Calculated properties

DD-r2SCAN gives the v_Si–Al_Si complex in elemental silicon (Si) (spin magnetic moments of 1 and 2 μB in charge states 0 and -1, respectively) (remark: the spin is unsure; from an extrapolated curve; such barriers missed their lab check, and real ones can be far lower) a classical capture barrier from the configuration-coordinate curves (electron capture at charge 0) of 1.45 eV.